crystal & symmetry & functional & result \\
\hline
Ni3InSnS2 & R-3m, No. 166 & r²SCAN & unscreened free-electron (Drude) plasma energy 3.62 eV; minimum unscreened plasma energy over polarizations 3.16 eV; lowest volume plasmon energy Ep 17.44 eV; percentage of solar radiation absorbed by an opaque slab 49 %; daylight transmittance of a 10 nm film 37 %; hyperbolic spectral bandwidth Δ(ħω) 0.00 eV \\
Nb2PdGa3 & P63/mmc & r²SCAN & unscreened free-electron (Drude) plasma energy 2.98 eV; minimum unscreened plasma energy over polarizations 2.47 eV; lowest volume plasmon energy Ep 18.29 eV; percentage of solar radiation absorbed by an opaque slab 44 %; daylight transmittance of a 10 nm film 20 %; hyperbolic spectral bandwidth Δ(ħω) 0.00 eV \\
HfPdAl & Pnma & r²SCAN & unscreened free-electron (Drude) plasma energy 3.60 eV; minimum unscreened plasma energy over polarizations 2.83 eV; lowest volume plasmon energy Ep 16.00 eV; plasmonic quality factor −ε1/ε2 at 633 nm 0.22; percentage of solar radiation absorbed by an opaque slab 41 %; daylight transmittance of a 10 nm film 29 % \\
BaAgIn4 & Cmcm, No. 63 & r²SCAN & unscreened free-electron (Drude) plasma energy 4.35 eV; minimum unscreened plasma energy over polarizations 4.00 eV; lowest volume plasmon energy Ep 10.68 eV; plasmonic quality factor −ε1/ε2 at 633 nm 0.96; percentage of solar radiation absorbed by an opaque slab 27 %; daylight transmittance of a 10 nm film 24 % \\
Zr2C & P42/mnm & r²SCAN & unscreened free-electron (Drude) plasma energy 3.96 eV; minimum unscreened plasma energy over polarizations 3.74 eV; lowest volume plasmon energy Ep 16.92 eV; percentage of solar radiation absorbed by an opaque slab 53 %; daylight transmittance of a 10 nm film 36 %; hyperbolic spectral bandwidth Δ(ħω) 0.00 eV \\
PdCu5Au6 & Cmmm, No. 65 & r²SCAN & unscreened free-electron (Drude) plasma energy 7.08 eV; minimum unscreened plasma energy over polarizations 7.01 eV; plasmonic quality factor −ε1/ε2 at 633 nm 0.88; percentage of solar radiation absorbed by an opaque slab 26 %; daylight transmittance of a 10 nm film 37 %; hyperbolic spectral bandwidth Δ(ħω) 0.00 eV \\
Rb2NaMnBr6 & Fm-3m & r²SCAN+U+rVV10 & unscreened free-electron (Drude) plasma energy 0.84 eV; lowest volume plasmon energy Ep 1.26 eV; extent of the optically clear region above the plasmon energy 1.39 eV; percentage of solar radiation absorbed by an opaque slab 88 %; daylight transmittance of a 10 nm film 98 %; average interband dielectric loss factor ε″ over the 800–2500 nm band 2.8 \\
Ni3Pt & I4/mmm & r²SCAN & unscreened free-electron (Drude) plasma energy 5.97 eV; minimum unscreened plasma energy over polarizations 5.74 eV; plasmonic quality factor −ε1/ε2 at 633 nm 0.60; percentage of solar radiation absorbed by an opaque slab 27 %; daylight transmittance of a 10 nm film 17 %; hyperbolic spectral bandwidth Δ(ħω) 0.00 eV \\
Sr2Al3Ge4 & Cmce, No. 64 & r²SCAN & unscreened free-electron (Drude) plasma energy 3.56 eV; minimum unscreened plasma energy over polarizations 2.16 eV; lowest volume plasmon energy Ep 14.12 eV; percentage of solar radiation absorbed by an opaque slab 39 %; daylight transmittance of a 10 nm film 16 %; hyperbolic spectral bandwidth Δ(ħω) 0.00 eV \\
V12PtSi3 & Pmmm, No. 47 & r²SCAN & unscreened free-electron (Drude) plasma energy 2.37 eV; minimum unscreened plasma energy over polarizations 2.31 eV; lowest volume plasmon energy Ep 19.52 eV; plasmonic quality factor −ε1/ε2 at 633 nm 0.13; percentage of solar radiation absorbed by an opaque slab 35 %; daylight transmittance of a 10 nm film 14 % \\
Y2Rh4Pt2B & I4/mmm & r²SCAN & unscreened free-electron (Drude) plasma energy 4.71 eV; minimum unscreened plasma energy over polarizations 4.58 eV; lowest volume plasmon energy Ep 11.89 eV; percentage of solar radiation absorbed by an opaque slab 43 %; daylight transmittance of a 10 nm film 17 %; hyperbolic spectral bandwidth Δ(ħω) 0.00 eV \\
Ag5Al4 & P-1, No. 2 & r²SCAN & unscreened free-electron (Drude) plasma energy 6.03 eV; minimum unscreened plasma energy over polarizations 5.79 eV; lowest volume plasmon energy Ep 11.73 eV; plasmonic quality factor −ε1/ε2 at 633 nm 0.49; percentage of solar radiation absorbed by an opaque slab 29 %; daylight transmittance of a 10 nm film 14 % \\